First-principles data

ordered Mg₀.₅Zn₀.₅Se in P4̄m2, Hf substituting for Mg (HfMg), ordered phase of the alloy | r2SCAN+rVV10 with HSE06 band edges | zero-phonon energy for hole capture at a centre of charge +1: 1.99 eV | relaxation energy for hole capture in charge state +1: 0.39 eV | average phonon energy ⟨ħω⟩ for hole trapping at a defect of charge +1: 26 meV | HR factor S, lower limit (h⁺ capture, charge state +1): 15.1 | classical barrier ΔE_b for non-radiative hole capture in the +1 charge state: 1.63 eV | emission linewidth at 300 K for hole capture by the +1 charge state: 0.35 eV
amorphous In-Ga oxide (In:Ga = 2:1), Ga atom (bonded to 5 O; 3.62 Å from the defect) at interstitial H (charge -1; as H on metal; nearest metals Ga at 1.6 Å, In at 2.5 Å, In at 2.8 Å, In at 3.0 Å and Ga at 3.2 Å) | LAK on r2SCAN geometries (remark: such values missed their lab check; a learned potential made the glass; usually not the lowest form at this charge; the sign means little, as η is near 1) | ⁷¹Ga quadrupolar coupling constant C_Q: -14.7 MHz
gaseous Mo(CO)5(N2), name: pentacarbonyl(dinitrogen)molybdenum | binary-encounter-Bethe (BEB) theory on G0W0 levels//ωB97X-D3(BJ) (remark: not checked against measurements) | total electron-impact ionization cross section at 10 eV: 0.942 Å² | total electron-impact ionization cross section at 12 eV: 1.92 Å² | total electron-impact ionization cross section at 15 eV: 3.26 Å² | total electron-impact ionization cross section at 20 eV: 7.39 Å² | total electron-impact ionization cross section at 30 eV: 14.7 Å² | total electron-impact ionization cross section at 50 eV: 21.4 Å²
t-phase ZrO₂ (P42/nmc) with 12.5% Sc (cation-site basis) and 3.12% compensating O vacancies (O-site basis), on a (111) polar-phase template at 0% epitaxial strain, in its own energetically favored orientation, one Zr₂₈Sc₄O₆₂ quasirandom configuration | HSE06 on r2SCAN+rVV10 geometries (remark: not checked against measurements) | calculated bandgap (counting any defect levels): 5.62 eV
a 6-atom Bi cluster on a free monolayer of MoS2, with one top S in 16 missing, unreacted with the surface | rev-vdW-DF2 (remark: the same calculation in r2SCAN+rVV10 missed its lab check; only one of the forms has an atom in the vacancy; the flat form isn't level) | total energy difference, heaped or upright configuration minus flat-lying configuration: -3.06 eV
Ge(100)-(2×1) saturated with coadsorbed OH and H (one of each per dimer, OH in a same-side arrangement along the row), etch step (*Ge)2(*GeH)Ge(OH) + HCl(g) → (*Ge)2GeCl(OH) + *GeH2 (HCl breaking the Ge-Ge dimer bond), at the Ge initially bonded to O at 1.80 Å and to Ge at 2.44, 2.45 and 2.51 Å, breaking its 2.51 Å bond, 1.28 nm² cell | RPBE//r2SCAN+rVV10 (remark: r2SCAN+rVV10 missed its lab check on barriers; a higher saddle may lie on the way; a lower path may exist) | energy of the transition state with respect to the infinitely separated reactants: 1.36 eV | backward barrier: 1.43 eV
amorphous As2Se3, one H2 molecule, at one cell's bottleneck, centred 2.31 Å from the nearest atom of the undisturbed glass, closest contact H to Se 2.45 Å | PBE0-D3(BJ) on r2SCAN+rVV10 geometries (remark: not checked against measurements; a learned potential made the glass; a lower path may be missing) | activation energy of permeability (peak of the lowest-barrier path across the glass, gas-phase reference): 0.40 eV | diffusion activation energy E_D (maximum along the most favourable pathway through the glass, measured from the most stable site): 0.53 eV
ordered Hf₀.₅Zr₀.₅O₂ in Pc, Al–N defect pair (AlHf–NO), polar orthorhombic phase, Hf and Zr in alternate (001) planes, charge +1, spin 1/2, on the O site with 2 Hf and 1 Zr at a mean 2.11 Å, about C1 symmetry, nucleus: N with 1 O at 1.40 Å, 1 Al at 1.93 Å and 1 Zr at 2.36 Å, part of the defect and with the most spin | HSE06 hybrid DFT | net p-electron spin within the atom's projector augmented-wave sphere: 0.547 electrons